| Compound | Space group | Functional | Correction by diffusion Monte Carlo to the cohesive energy [eV per atom] |
|---|---|---|---|
| orthorhombic Ca3AsN | - | diffusion Monte Carlo on cohesion (with LDA's fixed nodes, against r²SCAN) | -0.19 |
| Cs2LiScBr6 | Fm-3m | diffusion Monte Carlo on cohesion (with LDA's fixed nodes, against r²SCAN) | 0.06 |
| cubic perovskite LiBaF3 | - | diffusion Monte Carlo on cohesion (with LDA's fixed nodes, against r²SCAN+rVV10) | -0.11 |
| RbIO3 | R3m | diffusion Monte Carlo on cohesion (with LDA's fixed nodes, against r²SCAN+rVV10) | -0.20 |
| cubic perovskite CsCaF3 | - | diffusion Monte Carlo on cohesion (with LDA's fixed nodes, against r²SCAN+rVV10) | -0.11 |
| Sb2O5 | C2/c | diffusion Monte Carlo on cohesion (with LDA's fixed nodes, against r²SCAN+rVV10) | -0.03 |
| IO3 | C2/m | diffusion Monte Carlo on cohesion (with LDA's fixed nodes, against r²SCAN+rVV10) | -0.35 |
| Mg5SiSb2 | I-4m2 | diffusion Monte Carlo on cohesion (with LDA's fixed nodes, against r²SCAN+rVV10) | -0.22 |